Computed values

BaCaZnIn in F-43m, neutral vacant Zn site, 32-atom supercell, referenced to the pure elements by HSE06 (remark: doubtful: it includes the strain energy of another functional's geometry) → formation energy 0.51 eV
Mo10Si5P in C2, neutral Mo-on-Si antisite (next to 10 Mo), 32-atom cell, from the pure elements by HSE06 (remark: doubtful: it includes the strain energy of another functional's geometry) → formation energy 1.83 eV
YNb<sub>2</sub>Fe<sub>2</sub> in I4/mmm, neutral interstitial N, 25-atom supercell, referenced to the pure elements by HSE06 (remark: doubtful: it includes the strain energy of another functional's geometry) → formation energy -1.50 eV
Au<sub>14</sub>ZnIn in P4/mmm, neutral In self-interstitial, 32-atom supercell, referenced to the pure elements by r2SCAN+SOC (remark: doubtful: it includes the strain energy of another functional's geometry) → formation energy 2.13 eV
Ga<sub>4</sub>Al<sub>4</sub>Se<sub>7</sub>S in P3m1, neutral vacant Al site (site 2 of 4), 48-atom supercell, referenced to the pure elements by rVV10 → formation energy 2.61 eV
Y<sub>6</sub>RuIn<sub>2</sub> in P-62m, neutral In on the Y site (13-fold site), 54-atom supercell, referenced to the pure elements by PBEsol → formation energy -0.11 eV
Mg3BN3 in P63/m, neutral B-on-N antisite, 28-atom cell, from the pure elements by PET-OMat-S+D3(BJ) (machine-learned potential) → formation energy 5.73 eV
SnGe<sub>6</sub>STe<sub>6</sub> in Cm, neutral vacant Te site (site 5 of 6), 42-atom supercell, referenced to the pure elements by PBEsol → formation energy 1.76 eV
Ta<sub>2</sub>NbWSi<sub>8</sub> in P2/m, neutral Nb on the Ta site (site 2 of 2), 24-atom supercell, referenced to the pure elements by SCAN (remark: doubtful: it includes the strain energy of another functional's geometry) → formation energy -0.20 eV
Ca2RhIn8 in P4/mmm, neutral Rh-on-In antisite (site 3 of 3), 33-atom cell, from the pure elements by r2SCAN+SOC (remark: doubtful: it includes the strain energy of another functional's geometry) → formation energy 0.74 eV
SrRhAuGa2 in P4/nmm, neutral Sr vacancy, 30-atom cell, from the pure elements by HSE06 (remark: doubtful: it includes the strain energy of another functional's geometry) → formation energy 3.65 eV
Ti<sub>3</sub>Nb<sub>2</sub>Ru<sub>6</sub>Al in Pmm2, neutral Al on the Nb site (site 2 of 2), 24-atom supercell, referenced to the pure elements by r²SCAN → formation energy -1.52 eV
Sc<sub>4</sub>IrCu<sub>2</sub>In in R-3m, neutral vacant Ir site, 32-atom supercell, referenced to the pure elements by SOGGA (remark: doubtful: it includes the strain energy of another functional's geometry) → formation energy 2.94 eV
Ca<sub>2</sub>CrTaO<sub>6</sub> in C2/m, neutral Cr on the Ca site, 40-atom supercell, referenced to the pure elements by SOGGA11 (remark: not the ground state; doubtful: it includes the strain energy of another functional's geometry) → formation energy 4.19 eV
Pd5AuAg2 in Pbam, neutral Ag vacancy, 32-atom cell, from the pure elements by PBEsol → formation energy 1.65 eV
La<sub>5</sub>Pd<sub>2</sub>Au in I4/mcm, neutral vacant La site (12-fold site), 32-atom supercell, referenced to the pure elements by HSE06 (remark: doubtful: it includes the strain energy of another functional's geometry) → formation energy 1.22 eV
YHfNi<sub>2</sub>Al<sub>4</sub> in Amm2, neutral Al on the Ni site (next to 6 Al and 3 Hf), 32-atom supercell, referenced to the pure elements by GAM (remark: doubtful: it includes the strain energy of another functional's geometry) → formation energy 1.24 eV
LiTaCoAl in F-43m, neutral Ta on the Li site, 32-atom supercell, referenced to the pure elements by PBEsol (remark: doubtful) → formation energy 2.50 eV
Ni<sub>2</sub>AuAgSn<sub>4</sub> in C2/m, neutral vacant Sn site (next to 1 Ag, 2 Au and 3 Ni), 32-atom supercell, referenced to the pure elements by r²SCAN → formation energy 2.02 eV
Sc<sub>5</sub>Ag<sub>4</sub>Al in P4/mmm, neutral Sc on the Ag site (14-fold site), 40-atom supercell, referenced to the pure elements by r²SCAN → formation energy 1.25 eV
ordered Ta<sub>1.5</sub>Nb<sub>1.5</sub>Pt in R32, neutral Pt on the Nb site, 32-atom supercell, referenced to the pure elements by OFR2 (remark: doubtful: it includes the strain energy of another functional's geometry) → formation energy -0.46 eV
TiFe<sub>3</sub>Al<sub>2</sub> in P4/mmm, neutral Al on the Ti site, 24-atom supercell, referenced to the pure elements by HSE06 (remark: doubtful: it includes the strain energy of another functional's geometry) → formation energy 0.39 eV
PdCu<sub>2</sub> in I4/mmm, neutral interstitial H, supercell of 27 atoms, under palladium-rich conditions by r²SCAN → formation energy 0.22 eV
Y<sub>6</sub>ScGaN<sub>8</sub> in P2/m, neutral N self-interstitial, 32-atom supercell, referenced to the pure elements by SevenNet-0 (machine-learned potential) → formation energy 1.52 eV